DFT results

According to r2SCAN+rVV10, Pt₅Ni₄ (space group I4/mmm) has a B_0 of 249 GPa.